Crystal & Space group & Functional & Electron-phonon coupling λ with 0.1 holes per atom in r2SCAN & Logarithmic mean energy of the phonons that couple with 0.1 holes per atom in r2SCAN [meV] & Superconducting temperature by anisotropic theory with 0.1 holes per atom in r2SCAN [K] & Superconducting temperature with 0.1 holes per atom in r2SCAN [K] \\
\hline
ordered Ga$_{0.25}$Al$_{0.75}$N & #6 & r²SCAN & 0.31 & 35.4 & 0.2 & 0.2 \\